With HSE06, we obtain for interstitial Pt in Mg3CdTe4 (space group P-43m) (an ordered alloy) a nearest-neighbour Pt–Te distance, charge state +2 of 2.47 Å and a nearest-neighbour Pt–Te distance, charge state +1 of 2.52 Å.